compound	space group	theory	effective density of states in the valence band at 300 K [cm⁻³]	separation of the two highest valence bands in the VBM spin channel [eV]	energy offset to the valence-band maximum of the other spin channel [eV]
K2PuBr6	C2/m, monoclinic	r2SCAN+rVV10	1.8e+20	0.13	0.39